First-principles data

crystal & system & theory & remark & shortest bond length Sn-N [Å] & longest bond length Sn-N [Å] & bond length Sn-Si (to the surface) [Å] & bond length Sn-Ni (to the surface) [Å] & height above the adsorbate-free surface's top heavy atom [Å] \\
\hline
clean (010) face of orthorhombic NiSi (Pnma, shortest axis b) & Sn atom (bonded to 4 N, and to Si and Ni of the surface) of intact adsorbed Sn(NMe2)4, at a coverage of 0.44/nm² & r2SCAN+rVV10 & the thin slab distorts; the surface is metastable, as it has a lower form; at best metastable, as a reacted form is lower & 2.06 & 2.37 & 2.70 & 2.90 & 2.5 \\